Computed values

compound & space group & system & method & remark & result \\
\hline
Hf2CoNiSi2Ge2 & Pm & Pm ordering, 50% unlike pairs & DFT-HSE06 & - & density of states within about 0.4 eV of the Fermi energy 0.280 states/eV per atom \\
FeNi2B & Pnma & +1% biaxial strain in the (001) plane & DFT-PBEsol & - & density of states within about 0.4 eV of the Fermi energy 0.792 states/eV per atom; DOS spin polarization near E_F -48.76 %; highest spin moment of any atom 2.302 μB; E(ε) − E(0) 2.043 meV atom⁻¹; ⟨σ_∥⟩ (tension positive) 3.596 GPa \\
CoNi2Rh3Al6 & Pm & - & DFT-r2SCAN & - & density of states within about 0.4 eV of the Fermi energy 0.359 states/eV per atom; DOS spin polarization near E_F 9.97 %; highest spin moment of any atom 1.067 μB \\
MgCdRh8Zn4Si2 & I4/mmm & - & DFT (LDA) & - & density of states within about 0.4 eV of the Fermi energy 0.354 states/eV per atom \\
Ti3VO8 & C222 & -0.75% (100) biaxial strain & DFT-PBEsol & - & density of states within about 0.4 eV of the Fermi energy 0.323 states/eV per atom; DOS spin polarization near E_F 79.53 %; highest spin moment of any atom 0.833 μB; E(ε) − E(0) 0.959 meV atom⁻¹; ⟨σ_∥⟩ (tension positive) -1.567 GPa \\
HfMn2Ga5 & I4/mmm & spins ferromagnetic & DFT-r2SCAN & - & density of states within about 0.4 eV of the Fermi energy 0.348 states/eV per atom; DOS spin polarization near E_F -15.62 %; highest spin moment of any atom 3.299 μB \\
Zr2ScFe2Cu & I4mm & +1.2% (110) biaxial strain & DFT-PBEsol & - & density of states within about 0.4 eV of the Fermi energy 0.748 states/eV per atom; E(ε) − E(0) 3.274 meV atom⁻¹; ⟨σ_∥⟩ (tension positive) 2.989 GPa \\
Cu2GaMnSe4 & Ama2 & - & SOGGA11 & not the ground state & density of states within about 0.4 eV of the Fermi energy 0.404 states/eV per atom; DOS spin polarization near E_F 41.06 %; highest spin moment of any atom 3.976 μB \\
Hf9Ni11 & I4/m & at a pressure of 4 GPa & r²SCAN+SOC & - & density of states within about 0.4 eV of the Fermi energy 0.594 states/eV per atom \\
Ca4Au2S & P2_1/m & - & DFT-PBEsol & - & density of states within about 0.4 eV of the Fermi energy 0.555 states/eV per atom \\
La2AsSe & C2/c & - & DFT-r2SCAN & - & density of states within about 0.4 eV of the Fermi energy 0.417 states/eV per atom; energy relative to the ordered Pmmn structure -4.646 meV atom⁻¹ \\
AgTe2O5 & C2/c & on the lattice of AgSe2O5 & rev-vdW-DF2 & - & density of states within about 0.4 eV of the Fermi energy 0.241 states/eV per atom \\
Cu2PtNiAl4 & Fmm2 & - & DFT-HSE06 & - & density of states within about 0.4 eV of the Fermi energy 0.191 states/eV per atom \\
Sc4Rh8Zn2CdGa & I4/mmm & - & DFT-r2SCAN & - & density of states within about 0.4 eV of the Fermi energy 0.386 states/eV per atom \\
TaTiCo10 & Pmmm & - & r²SCAN-L & doubtful & density of states within about 0.4 eV of the Fermi energy 0.917 states/eV per atom; DOS spin polarization near E_F -52.06 %; highest spin moment of any atom 1.595 μB \\
Mn2Ga2S5 & P-3m1 & no spin & rev-vdW-DF2 & - & density of states within about 0.4 eV of the Fermi energy 0.585 states/eV per atom; ΔE vs. FM start 591.9 meV per Mn atom \\
Cd5HgO6 & C2/m & +0.8% (001) biaxial strain & optB88-vdW & - & density of states within about 0.4 eV of the Fermi energy 0.303 states/eV per atom; E(ε) − E(0) 1.073 meV atom⁻¹; ⟨σ_∥⟩ (tension positive) 1.593 GPa \\
Mn3GaVSe8 & R3m & - & DFT (LDA) & - & density of states within about 0.4 eV of the Fermi energy 0.521 states/eV per atom; DOS spin polarization near E_F -39.39 %; highest spin moment of any atom 1.893 μB \\
MnNi2 & P2_1/m & ε_[100] = -3%, uniaxial & DFT-r2SCAN & doubtful: the cells may be in different spin or electronic states, so their differences needn't come from the stated change & density of states within about 0.4 eV of the Fermi energy 1.076 states/eV per atom; highest spin moment of any atom 3.581 μB \\
Fe5PdNi6 & Cmmm & - & DFT (LDA) & - & density of states within about 0.4 eV of the Fermi energy 0.936 states/eV per atom; DOS spin polarization near E_F -39.61 %; highest spin moment of any atom 2.733 μB \\
Ge2Si3C2 & R3m & at 1.5 GPa & N12 & - & density of states within about 0.4 eV of the Fermi energy 0.139 states/eV per atom \\
Co6Ni2AgAl6 & Fmmm & - & DFT-r2SCAN & - & density of states within about 0.4 eV of the Fermi energy 0.630 states/eV per atom; DOS spin polarization near E_F -46.99 %; highest spin moment of any atom 1.587 μB \\
PtCo5Al6 & Cmmm & - & DFT-r2SCAN & - & density of states within about 0.4 eV of the Fermi energy 0.376 states/eV per atom; DOS spin polarization near E_F 39.03 %; highest spin moment of any atom 0.745 μB \\
La4FeCuCo2Ge8 & Cm & - & vdW-DF2 & - & density of states within about 0.4 eV of the Fermi energy 0.589 states/eV per atom \\
Ca2In & Pnma & +2% (001) biaxial strain & LAK & - & density of states within about 0.4 eV of the Fermi energy 0.724 states/eV per atom \\
CrGa & Pm-3m & uniaxial [111] strain of +1.6%, laterally clamped & DFT-r2SCAN & - & density of states within about 0.4 eV of the Fermi energy 0.354 states/eV per atom; highest spin moment of any atom 3.687 μB; E(ε) − E(0) 2.210 meV atom⁻¹; uniaxial stress (tension positive) 3.034 GPa \\
Ni5Ag3In4 & P3m1 & +3% uniaxial strain along [11-20] & DFT-PBEsol & - & density of states within about 0.4 eV of the Fermi energy 0.607 states/eV per atom; uniaxial stress (tension positive) 1.028 GPa \\
W4IrPtNi2Al8 & Fmm2 & - & v2-sregTM & - & density of states within about 0.4 eV of the Fermi energy 0.481 states/eV per atom \\
Cr2CN & Pmmn & - & DFT-PBEsol & - & density of states within about 0.4 eV of the Fermi energy 0.498 states/eV per atom; energy relative to the ordered P-6m2 structure 8.839 meV atom⁻¹ \\
YCrGa5 & P4/mmm & magnetic moments reversed on every other (100) plane & DFT-PBEsol & - & density of states within about 0.4 eV of the Fermi energy 0.539 states/eV per atom; highest spin moment of any atom 1.962 μB; E − E(FM start) 122.2 meV per Cr atom \\
Au4Ga4Se7Te & P3m1 & using the In4Ga4Se7Te cell parameters & DFT (LDA) & - & density of states within about 0.4 eV of the Fermi energy 0.567 states/eV per atom \\
Hf8Ru3Pd & P4/mmm & - & DFT (LDA) & - & density of states within about 0.4 eV of the Fermi energy 0.944 states/eV per atom \\